Simulation summary

Q: What does r²SCAN+D4 give for CsGaNH in No. 156?
A: The energy of formation is -0.2 eV/atom.

Q: What does DFT-PBEsol give for the Mn-Al compound MnAl in No. 221 (+1.6% isotropic strain within the (110) plane)?
A: The density of states within about 0.2 eV of the Fermi level is 1.046 states/eV per atom, the mean Fermi velocity is 2.562 10⁵ m/s, the spin polarisation near the Fermi level is -81.95 %, the largest spin moment on one atom is 1.848 μB, the energy relative to the unstrained cell is 5.218 meV/atom and the mean in-plane stress, positive in tension is 4.021 GPa.
Experiment gives unstrained MnAl (τ, P4/mmm) an ordered moment of 1.94 μB (for Mn).